First-principles data

[HSE] zinc-blende ZnS [F-43m], Na on Zn's site next to a vacancy of Zn, in its lowest form at each charge (remark: not checked against measurements): lowest eigenvalue of the elastic dipole tensor in charge state -1, with the Fermi level at the VBM (positive for lattice expansion) = -4.9 eV, P2 (principal elastic dipole components ordered P1 ≤ P2 ≤ P3, positive = expansive), q = -1, EF = E_VBM = 4.8 eV, highest elastic dipole principal value for the defect with charge -1, Fermi level at the top of the valence band (expansion positive) = 6.8 eV
[r²SCAN] cubic Mo3Al [Pm-3n, No. 223], Ge dopant on an Al site (Ge_Al), element-rich limits at μi = μi(pure element) or where a vacancy formation energy reaches zero, other compounds neglected (remark: not checked against measurements): defect formation energy of dissolved Ge, Mo-rich chemical potentials, bulk Ge reference = -0.72 eV, defect formation energy of dissolved Ge, Al-rich chemical potentials, bulk Ge reference = 0.31 eV
[r²SCAN] interstitial C near the polar-face SiO2/4H-SiC interfaces, model 3, 0.6 Å into the amorphous SiO2 from interface 2, the C face, (000-1), of 4H-SiC against SiO2, bonded to 1 C + 1 O at charge +2, bonded to 1 C + 1 H + 2 Si at charge -2, Fermi level at the VBM of 4H-SiC, against graphite (remark: one site in one model; the defect moves or rebonds away from this site; not checked against measurements): formation energy (q = -2) = 7.99 eV
[r²SCAN] amorphous Ga-Zn mixed oxide with a molar Ga-to-Zn ratio of 1:1, H atom (neighbours Zn at 1.58 Å (which has 3 O), Zn at 1.89 Å (4 O); nearest O at 2.61 and 2.74 Å) at an O vacancy with one H 2.2 Å away (charge -1; as H on metal; the missing O was bonded to 1 Ga and 3 Zn; the metals nearest to the vacant site are Zn at 1.5 Å, Zn at 1.9 Å, Zn at 2.1 Å, Ga at 2.3 Å and Ga at 3.4 Å) (remark: such values missed their lab check, which had only other elements; a learned potential made the glass; the structure isn't a minimum in HSE06; metals trap two of the electrons): ²H quadrupolar coupling constant (C_Q) = 0.062 MHz, EFG tensor asymmetry = 0.32
[r²SCAN+rVV10 on rescaled PBEsol geometries] cubic W [Im-3m, No. 229], Mn impurity on the (110) surface, (5 4 -1) vicinal slab, no reconstruction, steps ∥ [1-11], terraces 11.6 Å across, 1 Mn/8.2 Å of step, Mn-for-W substitution in the surface layer at mid-terrace (remark: relaxed with another moment than this method's): magnetic moment on the Mn atom = 3.4 μ_B
[rev-vdW-DF2] bare Ir(111), ordered monolayer of the phosphonic acid C12H24F3O3P (R-PO(OH)2 → RPO3H* + ½ H2, R = 12,12,12-trifluorododecyl), 3.14 molecules per nm², 1 per cell (remark: this kind of calculation missed its lab check): z_max(molecules) − z_max(uncoated surface), excluding H atoms = 13.5 Å
[r²SCAN] amorphous In-Ga mixed oxide with a molar In-to-Ga ratio of 1:1, O atom (bonded to 1 In and 2 Ga; 3.41 Å from the defect) at interstitial H (charge -1; as a hydroxyl; nearest metals Ga at 2.3 Å, Ga at 2.6 Å, In at 2.6 Å, Ga at 2.7 Å and In at 2.7 Å) (remark: not checked against measurements; a learned potential made the glass; metals trap two of the electrons, and in HSE06 such forms are almost never as stable as charge +1; includes a lasting rearrangement of the glass; without the cell's charged background, about 0.2 eV higher per unit of positive charge; with the core hole its sign may differ): O 1s BE shift (initial state only) vs. mean O BE of the defect-free film = 0.39 eV, change in the atom's initial-state O 1s binding energy on introducing the defect = -0.11 eV
[harmonic transition-state theory on RPBE//rev-vdW-DF2] surface reaction TiCl4_ad → TiCl3_ad + Cl_ad on Al-terminated Al3Ti(110) in the presence of 17.9 coadsorbed Ti per nm², 1.4 nm² surface supercell (remark: the surface itself rearranges; the program warned about an electronic state; it may split as it lands; may be too fast, as any rise to the separated fragments isn't counted): log10 of the forward rate constant in s⁻¹ at 200 °C = 12.4, log10 of the forward rate constant in s⁻¹ at 300 °C = 12.5, log10 of the forward rate constant in s⁻¹ at 400 °C = 12.5
[HISS] wurtzite GaN, Be dopant on a Ga site next to a B dopant on a Ga site (Be_Ga–B_Ga), spin state with total moment 1 μB for defect charge 0 and 0 μB for defect charge -1 (remark: the pair isn't bound at some charges; such values missed their lab check): effective phonon energy ħΩ in charge state 0, along the 0/-1 configuration coordinate = 42 meV, reorganisation energy λ for q = -1, starting at the q = 0 equilibrium geometry = 1.07 eV, Huang-Rhys parameter for charge state -1, from the relaxed geometry of charge state 0 = 26, effective phonon energy ħΩ in charge state -1, along the 0/-1 configuration coordinate = 38 meV, 0 K emission peak width (FWHM) for capture of a CBM electron by the 0 charge state = 0.45 eV
[r²SCAN+rVV10] amorphous phase of CaMgSi2O6, reaction Si-O + HF → Si-F + H-O of one molecule with one Si-O bond, for one 1.6 Å Si–O bond chosen for a low-energy transition state, attacked Si bonded to 4 O, leaving O bonded to 1 Si and 2 Ca at 94° and 134° to that bond (remark: a learned potential made the glass; other bonds change too): ZPE correction to the energy of the reactant complex (relative to the isolated molecule and pristine glass) = 0.04 eV
[r²SCAN+rVV10] clean CoSi2(111) with the surface stacking sequence Si/Co/Si, surface Si atom (bonded to 3 Co and 3 Si, and to I of the adsorbate; 0.1 Å below the adsorbate-free surface's top heavy atom; one of 2 alike) beside reacted SiI4 (split into I2Si (on Co and Si) and 2 × I (on Co and Si)), θ = 0.91 nm⁻² (remark: other products may be lower): shortest Si–Co bond length = 2.19 Å, largest bonded Si–Co distance = 2.30 Å, smallest bond length d(Si–Si) = 2.56 Å, maximum bond distance r_max(Si–Si) = 2.59 Å, length of the Si-I bond to the adsorbed species = 2.63 Å
[HSE] HfZrO4 [Pc, No. 7], vacancy on the O sublattice next to a Sc dopant on a Hf site (V_O–Sc_Hf), on the O sublattice with 2 Hf and 1 Zr neighbours, average bond length 2.11 Å, total magnetization 0 μB for q = +1 and 1 μB for q = 0 (remark: such barriers missed their lab check, and real ones can be far lower): Marcus barrier height for electron trapping at the defect with charge +1 = 0.04 eV
[GGA-PBEsol] substitutionally Ag-doped Σ5 (310)[001] symmetric tilt GB in fcc Cu, 0 K tensile test normal to the grain boundary with no lateral cell relaxation, one Ag atom for every 0.20 nm² of boundary, 40-site bicrystal model measuring 3.6 Å in its narrowest direction with a boundary every 12 Å (remark: not checked against measurements; too small to tell from the scatter between runs): theoretical tensile strength change compared with the solute-free boundary = -3.5 %
[rev-vdW-DF2] CH2OH adsorbed on the (211) face of rhodium already covered with 1.7 cyclopentadienyl ligands per square nanometer, 1.78 nm² surface supercell (remark: the search may have missed a lower arrangement of the layer): shortest C–Rh bond length between adsorbate and surface = 2.04 Å, shortest O–Rh bond length between adsorbate and surface = 2.26 Å, C–H bond length in the adsorbate = 1.10 Å, C–O bond length in the adsorbate = 1.45 Å, O–H bond length in the adsorbate = 0.99 Å
[r²SCAN] amorphous In-Ga mixed oxide with a molar In-to-Ga ratio of 1:2, Ga atom (bonded to 4 O; to 5 O without the defect; 3.93 Å from the defect) at an O vacancy holding one H (charge -1; as H on metal; the missing O was bonded to 3 Ga; nearest metals Ga at 2.0 Å, Ga at 2.0 Å, Ga at 2.6 Å, In at 3.2 Å and Ga at 3.3 Å) (remark: not checked against measurements; a learned potential made the glass; metals trap two of the electrons, and in HSE06 such forms are almost never as stable as charge +1; without the cell's charged background, about 0.2 eV higher per unit of positive charge; with the core hole its sign may differ): Ga 1s BE shift (initial state only) vs. mean Ga BE of the defect-free film = -0.23 eV, change in the atom's initial-state Ga 1s binding energy on introducing the defect = 0.00 eV
[r²SCAN on HSE06 geometries] wurtzite AlN, Mg dopant on an Al site next to a Mg dopant on an Al site (Mg_Al–Mg_Al), charge -1, spin 1/2, about Cs symmetry, nucleus: N with 2 Al at 1.86 Å and 2 Mg at 2.07 to 2.14 Å, with the most spin: e²Qq/h (¹⁴N) = 5.19 MHz, spin-up minus spin-down electron count in the atom's Voronoi cell = 0.640 electrons
[binary-encounter-Bethe (BEB) theory on G0W0 levels//ωB97X-D3(BJ)] gaseous TiCl3(NC4H8), name: trichloro(pyrrolidino)titanium (remark: not checked against measurements): electron-impact total ionization cross section (TICS) at 70 eV = 26.5 Å², electron-impact total ionization cross section (TICS) at 100 eV = 25.7 Å², electron-impact total ionization cross section (TICS) at 200 eV = 20.3 Å², electron-impact total ionization cross section (TICS) at 500 eV = 11.8 Å², electron-impact total ionization cross section (TICS) at 1000 eV = 7.14 Å²
[harmonic transition-state theory on RPBE//rev-vdW-DF2] the reaction AlH3(N(CH3)3)* → AlH2(N(CH3)3)* + H* on Ru(0001) precovered with 3.1 Me-amd per nm², 1.59 nm² cell, Me-amd: N,N'-dimethylacetamidinate (remark: may be too fast, as any rise to the separated fragments isn't counted; the reactant is unbound in this method, so this means little): log10 of the forward rate constant in s⁻¹ at 200 °C = 12.0, log10 of the forward rate constant in s⁻¹ at 300 °C = 12.3, log10 of the forward rate constant in s⁻¹ at 400 °C = 12.5
[ωB97X-D3(BJ)] protolytic elimination of H2 from SiH2I2 + CH3SH to form SiHI2SCH3 in the gas phase: entropy of activation at 298 K and 1 bar (singlet pathway, from separated reactants) = -162.2 J/(mol K), ZPE contribution to ΔH‡ relative to the separated reactants on the singlet surface = -3.6 kJ mol⁻¹
[LAK on r²SCAN geometries] In-Ga-Zn oxide (amorphous, 10:1:1 metal atomic ratio), In atom (bonded to 5 O at 2.11 to 2.26 Å), sample 5, generated by quenching, no defect introduced (remark: such values missed their lab check, which had only other elements; a learned potential made the glass): indium-115 quadrupolar coupling C_Q = 146 MHz
[HSE06 on r²SCAN geometries] amorphous In-Ga-Zn oxide (In:Ga:Zn = 4:2:3), O atom (bonded to 2 In, 1 Ga and 1 Zn; 3.16 Å from the defect) at an O vacancy (charge +2; the missing O was bonded to 2 In, 1 Ga and 1 Zn; nearest metals In at 2.1 Å, Zn at 2.3 Å, Ga at 2.5 Å, In at 2.7 Å and In at 3.4 Å) (remark: such values missed their lab check; a learned potential made the glass): ¹⁷O quadrupolar coupling constant C_Q = 3.78 MHz
[DD-PBE0 on HSE06 geometries] HfSiO4 [I41/amd], B on Si's site next to Si on Hf's site, charge 0, spin 1/2, about C1 symmetry, nucleus: O with 1 Si at 1.68 Å and 1 Hf at 2.49 Å, with the most spin (remark: a lower, rearranged state exists): ¹⁷O Fermi contact term = -60.1 MHz, uniaxial hyperfine constant b of the oxygen-17 nucleus (A∥ = a + 2b) = -116 MHz, spin-up minus spin-down electron count in the atom's Voronoi cell = 0.729 electrons
[optB88-vdW//rev-vdW-DF2] CH3CHCHC* dissociation to CH2CHCHC* + H* over Si-terminated HfSi(210) (lattice constants b < c < a) (remark: the same calculation in rev-vdW-DF2 missed its lab check): forward barrier Ea,fwd, referenced to the adsorbed reactant = 0.92 eV
[HSE06-D3(BJ) on r²SCAN+rVV10 geometries] one Si atom on free-standing pristine monolayer 1H-WSe2 (remark: barely checked against measurements; a lower state that displaces an atom of the sheet isn't counted): binding energy at the most stable site (relative to the free atom, positive if bound) = 1.38 eV